Simulation summary

HSE06 + spin-orbit coupling gives hexagonal Pt9Cu3B5 (P-62m) a undoped Seebeck coefficient (a, 300 K) of -3 μV/K, a undoped Seebeck coefficient (a, 600 K) of -11 μV/K, a undoped Seebeck coefficient (a, 900 K) of -17 μV/K, a undoped Seebeck coefficient (c, 300 K) of -15 μV/K, a undoped Seebeck coefficient (c, 600 K) of -22 μV/K and a undoped Seebeck coefficient (c, 900 K) of -24 μV/K.

r²SCAN + spin-orbit coupling predicts that AgCu2PS4 (Pmn21) has a undoped Seebeck coefficient (900 K) of -236 μV/K.

r²SCAN + spin-orbit coupling gives rhombohedral Sn3GeTe4 (R3m) (remark: The undoped crystal's own electrons and holes change the coefficient by 10 μV/K or more up to 10¹⁸ per cm³ at 300 K, up to 10¹⁹ at 600 K and up to 10¹⁹ at 900 K, and the second set's often at heavier doping and lower temperature too. Those values hang on the gap, and on giving electrons and holes the same relaxation time. r2SCAN usually makes a gap too narrow. HSE06 gives these bands a gap of 0.17 eV) a undoped Seebeck coefficient (a, 300 K) of 24 μV/K, a undoped Seebeck coefficient (a, 600 K) of 85 μV/K, a undoped Seebeck coefficient (a, 900 K) of 122 μV/K, a undoped Seebeck coefficient (c, 300 K) of 105 μV/K, a undoped Seebeck coefficient (c, 600 K) of 106 μV/K and a undoped Seebeck coefficient (c, 900 K) of 79 μV/K.

r²SCAN + spin-orbit coupling predicts that orthorhombic Ag2GeS3 (Cmc21) (remark: The undoped crystal's own electrons and holes change the coefficient by 10 μV/K or more up to 10¹⁸ per cm³ at 900 K, and the second set's often at heavier doping and lower temperature too. Those values hang on the gap, and on giving electrons and holes the same relaxation time. r2SCAN usually makes a gap too narrow. HSE06 gives these bands a gap of 1.62 eV) has a undoped Seebeck coefficient (600 K) of -563 μV/K and a undoped Seebeck coefficient (900 K) of -390 μV/K.